Computed values

formula & space group & theory & remark & relative total energy (I$\bar{4}$2d phase taken as zero) [meV atom⁻¹] \\
\hline
CuInS$_{2}$ & P3m1, #156 & GGA-PBEsol & doubtful: it includes the strain energy of another functional's geometry & 75.00 \\
rutile-type SiO$_{2}$ & - & r²SCAN & - & 140.8 \\